Calculated properties

triclinic Al1 In1 Li2 S2 Se1 Te1 (P1) | r²SCAN | calculated smallest direct gap 2.641 eV
TeO2Cl2 (Fdd2) | r²SCAN0 | calculated smallest direct gap 4.535 eV
Mg2SiO4 (P-3m1), -2.4% biaxial strain in the (0001) plane | rMS-RPBEl | calculated smallest direct gap 5.318 eV; vs observed: unstrained Mg2SiO4 (forsterite, Pnma): band gap 8.7 eV (300 K, normal-incidence specular reflectance)
rhombohedral Cd3 Hg1 Se8 Zn4 (R3m), under 6 GPa | HSE06 | calculated smallest direct gap 1.288 eV
orthorhombic As1 B4 Bi1 Sb2 (Amm2) | r²SCAN0 | calculated smallest direct gap 1.717 eV
HfPt2Se4Te2 (Cm), +2% biaxial strain in the (001) plane, other dimensions held | r²SCAN+D3(BJ) | calculated smallest direct gap 0.580 eV
tetragonal Ac1 In1 O1 Te2 (P4/nmm) | SCAN+rVV10 | calculated smallest direct gap 0.645 eV
indium trichloride (InCl3), 2D sheet, lattice fixed to that of InBr3 | HSEsol | calculated smallest direct gap 4.790 eV
tetragonal Ag1 Ga2 P1 Se2 (I-4m2), biaxially strained by +1% in the (001) plane | HSEsol | calculated smallest direct gap 1.127 eV
nitronium nitrate (nitrogen(V) oxide), under 1 GPa | DD-RSH-CAM | calculated smallest direct gap 6.153 eV
cubic Ag1 Cl6 Fr1 K1 La1 (F-43m) | RS-DDH | calculated smallest direct gap 6.784 eV | median energy of the optical transitions 12.76 eV
monoclinic In4 S3 Se5 (Cm), ordering with Cm symmetry, 40% of pairs unlike | DD-RSH-CAM | calculated smallest direct gap 1.212 eV
orthorhombic copper zinc silicon selenide, under 1.5 GPa | HSE12 | calculated smallest direct gap 2.157 eV | median energy of the optical transitions 6.577 eV; vs observed: Cu2ZnSiSe4 (wurtz-stannite, Pmn21) at ambient pressure: smallest direct gap 2.35 eV (300 K)
chalcopyrite CdSnP2 (I-42d), +3% biaxial strain in the (001) plane, other dimensions held | HSEsol | calculated smallest direct gap 0.729 eV; vs observed: unstrained CdSnP2 (chalcopyrite, I-42d): band gap 1.17 eV
trigonal Hg1 S5 Se1 Zn5 (P3m1), -0.8% [0001] uniaxial strain | HSE06 | calculated smallest direct gap 2.105 eV | median energy of the optical transitions 7.250 eV | energy relative to the unstrained cell 0.492 meV/atom | uniaxial stress, positive in tension -0.891 GPa
rhombohedral B5 Ga2 N6 P1 (R3m), biaxially strained by +2% in the (0001) plane | optPBE-vdW | calculated smallest direct gap 0.887 eV
trigonal Cd3 Mg1 S6 Zn2 (P3m1) | DSH | calculated smallest direct gap 3.044 eV
monoclinic hafnium triselenide (HfSe3) (P21/m), +2% uniaxial deformation along [100], cell otherwise fixed | HSE06+D3 | calculated smallest direct gap 1.350 eV | energy relative to the unstrained cell 2.725 meV/atom | uniaxial stress, positive in tension 1.840 GPa
Sc4S3Te3 (Cm) | B3LYP | calculated smallest direct gap 1.445 eV
monoclinic Na2 Se1 Sn1 Te1 (P21/m) | LDA (VWN) | calculated smallest direct gap 1.103 eV
trigonal tin monocarbide (SnC) (P3m1) | DSH | calculated smallest direct gap 1.574 eV
orthorhombic Bi1 Cd2 O6 P1 (Cmc21) | LDA | calculated smallest direct gap 2.623 eV
rhombohedral Al4 In1 N7 Sc2 (R3m), +2% biaxial strain in (0001), no Poisson relaxation | HSE06 | calculated smallest direct gap 2.641 eV
tetragonal Al5 P1 Sb4 (I-4) | HSE06 | calculated smallest direct gap 2.152 eV | hole mass (harmonic mean over directions) 0.253 m_e